Calculated properties

- ordered InTe0.5S2.5 (P1): GW (G0W0 from r2SCAN) theoretical band gap E_g 2.88 eV
- post-perovskite sodium magnesium trifluoride: HSE06 theoretical band gap E_g 9.26 eV
- KZn2Br5 (P2_1/m): r2SCAN+rVV10 theoretical band gap E_g 3.65 eV
- CaZnGe2O6 (C2/c): HSE06 theoretical band gap E_g 4.88 eV
- Cs2AgPdCl5 (P4/mmm): HSE06 theoretical band gap E_g 1.50 eV
- AlAsSe4 (C2/c): HSE06 theoretical band gap E_g 1.63 eV
- HgTeO3 (P-1): HSE06 theoretical band gap E_g 3.56 eV
- Fe4Pd5 (P6_3/mcm): r2SCAN theoretical band gap E_g 0.00 eV
- C9H9Cl2NO (P-1): HSE06 theoretical band gap E_g 4.30 eV
- KInGe (P4/nmm): HSE06 theoretical band gap E_g 0.00 eV
- Y4ScP5 (I4/m): r2SCAN theoretical band gap E_g 0.00 eV
- AcCoN3 (C2/m): HSE06 theoretical band gap E_g 1.60 eV
- hexagonal Dy(OH)3 (P63/m): HSE06 (remark: 4f levels left out) theoretical band gap E_g 5.50 eV
- tricalcium dinitride (C2/m): HSE06 theoretical band gap E_g 2.42 eV; vs measured: Ca3N2 (α, anti-bixbyite, Ia-3): band gap = 1.55 eV
- CaHf2TiN4 (Imma): HSE06 theoretical band gap E_g 0.00 eV
- FrInBi2 (C2/c): r2SCAN+rVV10 theoretical band gap E_g 0.00 eV